fifth transition state in the aqueous cleavage of the Si-N bond of Si(NH2)2(OH)-NHSiH3 (a cluster model of silicon nitride) by water (helped by F⁻), 3 further explicit waters, etchant at 1 mol/L, associative path; at this point: Si-N breaks
functional: B3LYP-D4/C-PCM
distance between the central Si and the leaving N: 2.397 angstrom
magnitude of the imaginary vibrational frequency: 161 1/cm

reaction of H2O2 with Zr(OH)2F–OZr(OH)3 (model compound for ZrO2) in water that cleaves the Zr–O linkage but not the reagent's O–O bond, microsolvated by 3 extra waters, 1 mol/L etchant, metal binds the entering ligand first
functional: LC-ωPBE-D3(BJ)/SMD//B3LYP-D4
remark: this method missed its lab check; a lower path may exist; the metal has fewer neighbors than in many solids, so may react far more easily than its film; the metal may hold too few waters; ωB97M-V's barriers on metals are below measured ones; forms with a further bridge, which can be much lower, were left out
Δ‡G at 25 °C (greatest increase from the reactants or any preceding local minimum, counting those off the path): 96.5 kJ mol⁻¹
base-10 logarithm of the per-bond Eyring rate in s⁻¹ at 25 °C and an etchant concentration of 1 mol L⁻¹: -4.1

Pca2₁ HfO2 with Y on 6.25% and Nb on 6.25% of the cation sites, stress-free, one Hf28Y2Nb2O64 SQS, homogeneous ferroelectric reversal along the tetragonal-mediated path
functional: DFT-PBEsol
remark: not checked against measurements
energy barrier for polarization reversal: 62.8 meV per formula unit
total energy change on polarization reversal with the dopant configuration frozen: -2.9 meV per formula unit
P_s along c (ΔP/2): 54.1 μC cm⁻²

zirconium antimonide (Zr2Sb) (I4/mmm), r2SCAN-optimized geometry
functional: r2SCAN+SOC
areal ballistic conductance for transport normal to the (001) plane: 0.263 ×10¹⁵ S/m²
areal ballistic conductance for transport normal to the (100) plane: 0.500 ×10¹⁵ S/m²
areal ballistic conductance for transport normal to the (110) plane: 0.452 ×10¹⁵ S/m²
areal ballistic conductance for transport normal to the (101) plane: 0.492 ×10¹⁵ S/m²
areal ballistic conductance for transport normal to the (111) plane: 0.449 ×10¹⁵ S/m²

N3≡Ga• dangling bond near the Si3N4/GaN(1-100) interface, 0.7 Å into the GaN from interface 1, total charge 0, reaction: Ga• + H2 → Ga-H + H
functional: r2SCAN+rVV10
remark: one path at one site in one model; not checked against measurements
initial-state energy relative to the isolated neutral dangling bond and gas-phase H2: 0.45 eV
ΔE_rxn (separated reactants → separated products): 1.59 eV

gas-phase DI process e⁻ + AlH3(OH2) → 2e⁻ + AlH3⁺ + H2O
functional: PBE0-D3(BJ)//ωB97X-D3(BJ)
remark: not checked against measurements
thermochemical threshold E_th(0 K): 10.98 eV

rock salt AlN with compensating vacancies on 4.17% of the cation sites and compensating vacancies on 4.17% of the N sites, fully relaxed Al46N46 supercell
functional: DFT-PBEsol
remark: the same calculation in r2SCAN+rVV10 missed its lab check
ΔE relative to wurtzite: 157.2 meV per formula unit

Ge (Fd-3m) with Al on 3.12% of the Ge sites (1.4×10²¹ cm⁻³), periodic array of neutral dopants, at the undoped r2SCAN lattice, no spin-orbit coupling, conduction band edge taken at L
functional: LAK on r2SCAN geometries
remark: the same calculation in HSE06 missed its lab check
calculated band gap change of the undoped host at the same hole concentration in a jellium background: 0.007 eV
absorption-edge blueshift for the pristine host with as many holes and a uniform compensating background: 0.881 eV
m*_opt (undoped host + jellium, same hole concentration): 0.329 m_e
unscreened plasma energy E_p of the host crystal with the same hole density compensated by jellium instead of dopant ions: 2.39 eV

reaction Co(acac)2(g) + 2 SiH3N(CH3)2(g) → CoSi2(s) + 4 C2H2(g) + 2 HCN(g) + 4 CO(g) + 11 H2(g), acac: acetylacetonate
functional: ωB97M-V with measured sublimation enthalpies and rev-vdW-DF2's formation energy of the solid
remark: this method missed its lab check
reaction enthalpy ΔH at T = 298 K: 15.77 eV

Si3N4 on the polar faces of Al0.25Ga0.75N, Si atom (bonded to 3 N at 1.71 to 1.74 Å and 1 Si at 2.41 Å; 2.0 Å from the defect's centre; 0.7 Å into the amorphous Si3N4 from the interface at the N face (000-1) of Al0.25Ga0.75N) at an N vacancy (charge -1; 1.4 Å into the amorphous Si3N4 from the interface at the N face (000-1) of Al0.25Ga0.75N) in a stack
functional: PBEsol ΔSCF on HSE06 geometries
remark: atoms' shifts narrowly missed their lab check; one small model of the interface; the frozen core made Si's shifts 12% too large in test molecules
Si 2p chemical shift relative to the same atom in the absence of the defect: -1.34 eV
Si 2p chemical shift due to initial-state effects, relative to the same atom in the defect-free system: -1.09 eV
final-state relaxation contribution to the Si 2p BE shift vs. the same atom with no defect: -0.25 eV

(101)-oriented α-cristobalite SiO2 with a single-silanol surface concentration of 4.9 × 10¹⁴ cm⁻², Hf atom (in C10H18HfNO; bonded to O, N and 5 C, and to O of the surface) of the adsorbed product of the step O-Hf(C5H5)(NMe2)2* + iPrOH → O-Hf(C5H5)(NMe2)(OiPr)* + HNMe2 (earlier: HfCp(NMe2)3 binds at O-H and loses NMe2 as HNMe2), θ = 0.61 nm⁻²
functional: r2SCAN on r2SCAN+rVV10 geometries
remark: the product may have lower forms
ground-state partial charge on Hf from Bader analysis: 2.40 e
q_Bader(Hf) with the core hole (hole charge included): 2.43 e
change in adsorbate Bader electron population from the ground state to the core-hole state (overestimates electron transfer): 0.19

unmodified HfO2(-111) in the monoclinic phase, ordered monolayer of the sulfonic acid C4H10O3S (R-SO3H → RSO3* + H*, R = butyl, H* on a surface anion)
functional: r2SCAN+rVV10 on rev-vdW-DF2 geometries
remark: not checked against measurements; a small difference, which magnifies errors
ΔE_rxn per additional molecule for a coverage change from 2.29 to 4.58 nm⁻² (exothermic if negative): -2.1 eV